Co6GeSi in P4/mmm, (112) surface | r²SCAN | surface energy 1.87 J/m2
K2Ni3F8 in No. 166 | r2SCAN+U | volume 14.9 Å³/atom
Zr3C2 in No. 166 | PBEsol | density 6.48 g/cm³ | energy above competing phases 41 meV/atom | states at Fermi level 0.35 per eV per atom
Pb7Ni8InI8O48 in No. 1 | r²SCAN (remark: the magnetic order is undecided) | largest atomic moment 1.62 μB | magnetisation 0.09 T | lead of parallel spins over the best other order 0.0 meV per magnetic atom
TlCu2O2 in No. 74 | r²SCAN | net moment 0.00 μB/atom
MgCoAl2 in No. 63, (010) surface plane | r²SCAN (remark: on (010), with the saddle 0.06 eV below the gas) | barrier to splitting gaseous NH3 in r2SCAN 0.00 eV
wallisite TlPbCuAs2S5, (112) surface plane | r²SCAN | surface energy 0.22 J/m2
CaLaNi2Pb2 in P-3m1, (0001) surface | r²SCAN | adsorption energy of whole NH3 in r2SCAN -0.70 eV